CCSD(T)//ωB97X-D3(BJ) gives electron-impact cracking of TaCl3(NH2) gas to TaCl2(NH2)⁺ + Cl + 2e⁻ (remark: not checked against measurements) an Eth (thermochemical, 0 K) of 11.31 eV.

r2SCAN with HSE06 band edges gives interstitial F in YAl3N4 (Cm) (an ordered alloy) (remark: a lower state may be missing) a zero-phonon line (ZPL) for electron capture at q = 0 of 2.33 eV, a relaxation energy for electron capture in charge state 0 of 0.88 eV, an avg. phonon energy (e⁻ capture at q = 0) of 68 meV, a lower-bound estimate of the Huang–Rhys parameter S for electron trapping in charge state 0 of 13.0, a classical energy barrier to non-radiative electron capture by the defect in charge state 0 of 0.59 eV and a luminescence band width at 300 K for capture of an electron by the defect with charge 0 of 0.62 eV.

optB88-vdW//r2SCAN+rVV10 predicts that the reaction FC6H4NH2 → C6H5FN* + H* (by C-H scission) on bare W(110) surface (1.13 nm² periodic slab model) (remark: r2SCAN+rVV10 missed its lab check on barriers) has an activation barrier from the adsorbed state of 0.92 eV and an apparent activation energy relative to the separated reactants of -1.86 eV.

transition-state theory on r2SCAN+rVV10 predicts that the reaction O-H* + BuCN → O-(BuCN·H)* (BuCN = pentanenitrile) on amorphous HfO2 with 6.7 OH per 100 Å² of surface (surface cell area 1.19 nm², p = 10 Pa) (remark: this method missed its lab check on sticking probabilities; one patch of a glass that a learned potential made) has an Arrhenius activation energy of the reaction from the adsorbed state at 250 °C of 1.24 eV, a log10 of the pre-exponential factor for the reaction from the adsorbed state in s⁻¹ at 250 °C of 10.6, a base-10 logarithm of the unimolecular rate constant from the adsorbed state in s⁻¹ at 250 °C of -1.4, a log10 of the rate constant of the reverse reaction in s⁻¹ at 250 °C of 0.2 and a log10 of the site-normalised forward rate (s⁻¹) at 250 °C, reverse step neglected of -4.4.

rev-vdW-DF2//r2SCAN+rVV10 gives the reaction O-[C3H9Si]* + MoCl5 → O-MoCl4* + [C3H9Si]Cl at a full inhibitor layer of (dimethylamino)trimethylsilane (bound by SiMe3(NMe2) + H* → SiC3H9* + C2H7N; 0.7 per nm²) on SiOCH model surface of methylated a-SiO2 (2.8 Si-CH3/nm², 1.4 OH/nm²) (1.45 nm² periodic slab model) (remark: not checked against measurements; one patch of a glass that a learned potential made; the slab may have a lower form) an apparent activation energy relative to the separated reactants of 1.38 eV, an activation barrier from the adsorbed state of 1.86 eV, a reaction energy from the separated reactants to the adsorbed products of -0.49 eV and a ΔE_rxn (separated reactants → separated products) of -0.06 eV.

GGA-PBEsol gives a SrTiO3–SrSnO3 perovskite superlattice with (111) orientation (1/1 cation-plane sequence, zero-stress P21/c structure, pseudocubic axis convention a ≤ b ≤ c) (remark: the same calculation in r2SCAN+rVV10 missed its lab check; omits the quantum motion that keeps real SrTiO3 non-polar) a soft phonon frequency for polarization along a of 144 cm⁻¹, a soft-mode wavenumber along b of 136 cm⁻¹, a soft-mode frequency (E ∥ c) of 136 cm⁻¹, a Δε_soft/ε_ion along a of 0.24, a b-axis soft-mode contribution normalized to the b-axis ionic dielectric constant of 0.15 and a Δε_soft/ε_ion along c of 0.15.

ωB97M-V//ωB97X-D3(BJ) predicts that the gas-phase dissociative electron attachment e⁻ + Rh(acac)(C4H6) → Rh(acac)⁻ + 1,3-C4H6 (acac: acetylacetonato, ligand: butadiene) (remark: not checked against measurements; a ground state's spin is unsure; spin-contaminated) has an Eth (thermochemical, 0 K) of 2.33 eV.

r²SCAN gives an O atom (bonded to 4 Zn; 3.21 Å from the defect) at interstitial H (charge -1; as a hydroxyl; nearest metals Zn at 2.5 Å, Zn at 2.5 Å, Zn at 2.6 Å, Zn at 2.6 Å and Zn at 3.1 Å) in amorphous GaZnO_x (Ga/Zn = 1/5) (remark: not checked against measurements; a learned potential made the glass; metals trap two of the electrons, and in HSE06 such forms are almost never as stable as charge +1; includes a lasting rearrangement of the glass; without the cell's charged background, about 0.2 eV higher per unit of positive charge; with the core hole its sign may differ) an O 1s BE shift (initial state only) vs. mean O BE of the defect-free film of 0.19 eV and a defect-induced initial-state shift in the O 1s binding energy of the same atom of -0.10 eV.

r²SCAN gives an In atom (bonded to 6 O; 3.19 Å from the defect) at an O vacancy holding one H (charge +1; as H on metal; the missing O was bonded to 1 In and 3 Zn; nearest metals Zn at 2.0 Å, Zn at 2.1 Å, Zn at 2.4 Å, In at 2.5 Å and In at 3.0 Å) in amorphous mixed oxide of indium, gallium and zinc in the atomic proportions 3:1:1 (remark: not checked against measurements; a learned potential made the glass; without the cell's charged background, about 0.2 eV higher per unit of positive charge; with the core hole its sign may differ) an In 1s BE shift (initial state only) vs. mean In BE of the defect-free film of 0.17 eV and a defect-induced initial-state shift in the In 1s binding energy of the same atom of 0.01 eV.

LDA on r2SCAN+rVV10 geometries predicts that an M-phase (P21/c) ZrO2 (-111) film with 6 layers of metal ions and vacuum on both sides (no surface passivation, Gd incorporated on Zr sites of the uppermost cation layer, 2 per 44 Å² cell along with 1 oxygen vacancy) (remark: not checked against measurements) has an E_sol (from bixbyite Gd2O3, releasing m-ZrO2) of -0.430 eV per Gd and a change in vacuum-level offset upon doping (face nearer the dopants minus far face) of -1.04 eV.

TASK on r2SCAN geometries gives 0.781 at.% In-substituted Ge (Fd-3m, impurity density 3.4×10²⁰ cm⁻³) (periodically repeated neutral dopants, lattice constants fixed at the undoped r2SCAN values, no SOC, L-point conduction band edge) (remark: not checked against measurements) a distance of EF below the VB edge (undoped host, equal number of holes, jellium countercharge) of 0.235 eV.

LAK on r2SCAN geometries gives an O atom (bonded to 3 In; 2.94 Å from the defect) at interstitial H (charge -1; as H on metal; nearest metals In at 1.7 Å, In at 2.0 Å, In at 3.0 Å, In at 3.1 Å and In at 3.1 Å) in a-In2O3 (remark: such values missed their lab check; a learned potential made the glass; usually not the lowest form at this charge; includes a lasting rearrangement of the glass) a ¹⁷O NMR quadrupolar coupling parameter C_Q of 5.21 MHz.